DFT results

| formula | system | theory | remark | result |
|---|---|---|---|---|
| (0001) facet of Ti5Si3, Si/Ti-terminated, with adsorbed CN | 1.44 nm² cell | rev-vdW-DF2 | the program warned about an electronic state | electron work function at a surface coverage of 4.2 nm⁻² 4.97 eV; mean Bader charge per adsorbate at 4.2 per nm² -1.94 e |
| Pca2₁ ZrO2 with 6.25% Si on the cation sites | (111) film at +1% biaxial strain, one quasi-random Zr30Si2O64 cell, uniform polarization reversal with the polar and spacer layers swapping roles | DFT (PBEsol) | the same calculation in r2SCAN+rVV10 missed its lab check; the polar phase is strongly distorted; real films switch at far lower fields | theoretical intrinsic coercivity from the steepest slope of the polarization-reversal path, forward 7.0 MV/cm; intrinsic coercive field from the maximum slope of the switching path, backward 17.5 MV/cm |
| polar orthorhombic (Pca21) ZrO2 with Al on 6.25% of the cation sites and compensating vacancies on 1.56% of the O sites | (001) film at -3% biaxial strain, one quasi-random Zr30Al2O63 cell, uniform polarization reversal through the tetragonal structure | r2SCAN+rVV10 | this method missed its lab check; real films switch at far lower fields | theoretical intrinsic coercivity from the steepest slope of the polarization-reversal path, forward 10.0 MV/cm; intrinsic coercive field from the maximum slope of the switching path, backward 7.9 MV/cm |
| clean molybdenum (110) surface | reaction [CH3S]* + Mo(CO)6 → [CH3S]Mo(CO)5* + CO at a full inhibitor layer of methanethiol (bound by MeSH → CH3S* + ½ H2; 7.8 per nm²), less one molecule per cell,, 1.54 nm² cell, gas at 10 Pa | transition-state theory on r2SCAN+rVV10 | not checked against measurements; an upper limit; from a constrained structure, not a true saddle; the top may be a constrained point on the way into the layer; with estimated vibrations | Arrhenius activation energy Ea with the adsorbed state as initial state, T = 250 °C 0.91 eV; log10 of the prefactor of the reaction from the adsorbed state in s⁻¹ at 250 °C 9.0; log k (base 10, k in s⁻¹) for the surface reaction from the adsorbed state at 250 °C 0.2; common logarithm of the rate coefficient for the reverse process (per second) at 250 °C 6.6; log10 of the reactive sticking coefficient at 250 °C -12.6 |
| the gas-phase ion-pair formation e⁻ + C3H8 → nPr⁺ (rearranged) + H⁻ + e⁻ | parent molecule: propane | PBE0-D3(BJ)//ωB97X-D3(BJ) | not checked against measurements | thermodynamic energy threshold E_thr at 0 K 10.75 eV |
| amorphous In-Ga-Zn oxide (In:Ga:Zn = 3:1:1) | Ga atom (with a share of the trapped electrons; neighbours O at 1.91, 1.93, 2.06 and 2.23 Å; nearest metal In at 2.68 Å; 1.56 Å from the defect) at an O vacancy (charge 0; the missing O was bonded to 1 In and 2 Ga; nearest metals Ga at 1.6 Å, In at 1.7 Å, Ga at 2.4 Å, Zn at 2.6 Å and In at 3.4 Å) | DFT (r2SCAN) | not checked against measurements; a learned potential made the glass; with the core hole its sign may differ | ΔEB(Ga 1s, initial state) with respect to the pristine-film Ga average 0.52 eV; initial-state chemical shift of the Ga 1s XPS binding energy from the same atom's defect-free value 0.36 eV |
| monoclinic ZrO2 | copper-on-zirconium substitution (CuZr), charge 0, spin 1/2, about C1 symmetry | DD-PBE0 on HSE06 geometries | - | net spin magnetization summed over all Cu sites 0.00 electrons; net spin magnetization summed over all O sites 1.03 electrons; net spin magnetization summed over all Zr sites -0.03 electrons |
| wurtzite AlN with Ca on 8.33% of the cation sites and Hf on 8.33% of the cation sites | stress-free, one quasi-random Al40Ca4Hf4N48 cell, uniform polarization reversal through the layered hexagonal structure | DFT-LDA | not checked against measurements | ΔEsw (switching barrier) 148.0 meV per formula unit; energy difference between the reversed and initial states at fixed dopant positions 15.0 meV per formula unit; half of the polarisation reversal 2P_s along the c-axis 122.9 μC cm⁻² |
| amorphous SiO2 with 4.1 OH per nm², carrying the product of O-H* + RuCp2 → O-Ru(C5H5)* + CpH | reaction Ru(C5H5)* + H2 → RuH(C5H5)* + H* (with that H on an atom that held the fragment), 1.45 nm² cell | r2SCAN+rVV10 | one patch of a glass that a learned potential made; the precursor's own reaction is doubtful; the slab has a lower form | QTAIM charge of the reacting O atom at the transition state -1.48 e; QTAIM charge of the reacting Ru atom at the transition state 0.73 e |
| Si(C6H4O2)2(OH)⁻ (aq) | trigonal bipyramidal, singlet, ligand bound by 4 phenolic O; ligand, in any protonation state: catecholate | B3LYP-D4/C-PCM with no outer waters | - | shortest bond length from Si to the ligand's phenolic O 1.718 Å; longest bond length from Si to the ligand's phenolic O 1.790 Å; Si–O(hydroxide) bond distance 1.668 Å |
| extra Ga atom in amorphous SiOₓ with x = 1.5 | charge 0, mean over cells' lowest sites | HSE06 on r2SCAN geometries | not checked against measurements; the glass is a bond-switching model; the glass settled further in some cells | E_sol (ref. free Ga atom) -0.46 eV |
| elementary step CCHC(C)CHCCHC* + * → CCHC(C)CHC* + CHC* on Ru(10-11) | - | optB88-vdW//rev-vdW-DF2 | not checked against measurements | reaction energy relative to isolated adsorbed species, without coadsorbate interactions -0.07 eV |